DFT results

DFT-PBEsol run on Ti₄MoN₅ (space group R3̄m, #166), -3% axial strain in the [0001] direction finished: cell parameter a = 2.999 Å, length of lattice vector c = 35.84 Å, mass density = 6.380 g/cm3, avg. NN distance r_NN = 2.094 Å, distance from nitrogen to the closest atom in its first coordination shell = 2.083 Å, longest N–X distance (X = first-shell neighbor) = 2.146 Å